Computed values

[r²SCAN] MgHf4N5 (C2/m), (101) surface: γ_surf = 1.60 J/m^2
[r²SCAN] LiBa16Cu31O32 (C2/m), (010) facet: γ_surf = 0.67 J/m^2
[r²SCAN] Rh7Bi4S4 (C2/m), (111) facet (remark: perhaps lowered by a distortion): γ_surf = 0.66 J/m^2
[r²SCAN] orthorhombic perovskite strontium stannate (Pnma), (010) facet: γ_surf = 1.33 J/m^2
[r²SCAN] Co2AlGe2 (P-3m1), (11-20) facet, spin-restricted: γ_surf = 1.39 J/m^2
[r²SCAN] defect chalcopyrite cadmium thioaluminate, (100) facet: γ_surf = 0.66 J/m^2
[r²SCAN] La4Cu3Si (Pm), (001) surface: γ_surf = 0.94 J/m^2
[r²SCAN] CaGdPt4 (F-43m), (211) surface: γ_surf = 1.54 J/m^2